DFT results

extra cobalt atom in compacted amorphous SiO2, ε_F = E_g/2, referenced to the VBM; PBEsol on r2SCAN geometries (remark: not checked against measurements; the glass is a bond-switching model); ground-state charge state: 1 e
additional calcium atom in an amorphous SiOCN matrix containing 11% hydrogen, ε_F = E_g/2, referenced to the VBM; HSE06 on r2SCAN geometries (remark: not checked against measurements; the glass is a bond-switching model; no lower charge was tried); ground-state charge state: 2 e
an extra Sc atom in fluorosilicate glass (SiOF) with 7% F, Fermi level at mid-gap; r2SCAN+rVV10 on r2SCAN geometries (remark: not checked against measurements; the glass is a bond-switching model); ground-state charge state: 1 e
cubic ZnTe [F-43m], S substituting for Te at the Te core of a 30° Shockley partial, Burgers vector 1/6⟨112⟩, line direction ⟨110⟩, glide plane (111), lowest-energy core found, one defect per 17.3 Å of line; HSE06 on r2SCAN geometries (remark: not checked against measurements); lowest-formation-energy charge state in the dislocation core, E_F at midgap: 0.00 e; thermodynamically stable defect charge state in bulk, midgap Fermi level: 0.00 e; ε(+2/0) − E_VBM,bulk at the core: 0.81 eV